Calculated properties

Crystal  Symmetry  Method  Remark  Energy of mixing ΔE_mix (reference states: Y2GeSiO7 and Sc2GeSiO7, both in space group Cm) [meV/atom]
GeO7ScSiY  P1  HSE06  doubtful: it includes the strain energy of another functional's geometry  -1.856